First-principles data

Y2Cu4SnGe3 (space group C222), Zn substituting for Cu (site 3 of 3), 1 in 12 by GGA-PBEsol -> N(E) within ~0.4 eV of E<sub>F</sub> 0.311 states/eV per atom
G-phase Al<sub>12</sub>Mn, In<sub>Al</sub>, substituted fraction x = 1/24 by r²SCAN -> N(E) within ~0.4 eV of E<sub>F</sub> 0.288 states/eV per atom
CmSe<sub>2</sub> (space group P4/nmm), Br<sub>Se</sub> (8-fold site), substituted fraction x = 1/16 by LDA -> N(E) within ~0.4 eV of E<sub>F</sub> 0.422 states/eV per atom, spin polarization around the Fermi energy -62.90 %, highest spin moment of any atom 6.632 μB
rock salt PSc by r²SCAN -> N(E) within ~0.4 eV of E<sub>F</sub> 0.104 states/eV per atom
YScCu (space group I4mm) by GGA-PBEsol -> N(E) within ~0.4 eV of E<sub>F</sub> 1.203 states/eV per atom
Co<sub>3</sub>NiSi<sub>4</sub>Ti<sub>2</sub> (space group C222) by r²SCAN -> N(E) within ~0.4 eV of E<sub>F</sub> 0.608 states/eV per atom
CS<sub>4</sub>Se<sub>3</sub>Y<sub>8</sub> (space group R-3m), C<sub>S</sub><sup>0</sup> (site 2 of 2), periodic cell with 32 atoms by HSE06 -> N(E) within ~0.4 eV of E<sub>F</sub> 0.269 states/eV per atom
Co<sub>2</sub>Ti<sub>13</sub> (space group P-1) by BEEF-vdW -> N(E) within ~0.4 eV of E<sub>F</sub> 1.313 states/eV per atom
Cu<sub>3</sub>Ga<sub>4</sub>GeLa<sub>2</sub> (space group P-4m2), V<sub>Cu</sub><sup>0</sup> (4-fold site), periodic cell with 40 atoms by GGA-PBEsol -> N(E) within ~0.4 eV of E<sub>F</sub> 0.419 states/eV per atom
rhombohedral C<sub>6</sub>Ca, Zr<sub>Ca</sub>, substituted fraction x = 1/8 by r2SCAN+rVV10 -> N(E) within ~0.4 eV of E<sub>F</sub> 0.175 states/eV per atom
LaP<sub>2</sub>Rh<sub>2</sub> (space group Cmme), Y<sub>La</sub>, substituted fraction x = 1/6 by r2SCAN+SOC -> N(E) within ~0.4 eV of E<sub>F</sub> 0.488 states/eV per atom
CaPdRuGe2 (space group I-4m2) by mBEEF -> N(E) within ~0.4 eV of E<sub>F</sub> 0.354 states/eV per atom
AuCuIn<sub>4</sub> (space group P4/mmm) by HSE06 -> N(E) within ~0.4 eV of E<sub>F</sub> 0.269 states/eV per atom
Au<sub>3</sub>W (space group Fm-3m) by r²SCAN -> N(E) within ~0.4 eV of E<sub>F</sub> 0.977 states/eV per atom
Al<sub>6</sub>FeZn<sub>2</sub> (space group P-62m) by HSE06 -> N(E) within ~0.4 eV of E<sub>F</sub> 0.279 states/eV per atom
Ni5Au (space group Cmmm) by AM05 -> N(E) within ~0.4 eV of E<sub>F</sub> 1.551 states/eV per atom, spin polarization around the Fermi energy -60.12 %, highest spin moment of any atom 0.567 μB